r²SCAN predicts that NaBaP (space group P6̄2m) has a density of 3.72 g/cm³ and a cohesive energy of 3.15 eV/atom.
r²SCAN gives Ag₂LaLuS₄ (space group P1̄) a density of 5.78 g/cm³, an energy above competing phases of 29 meV/atom and a cohesive energy of 4.78 eV/atom.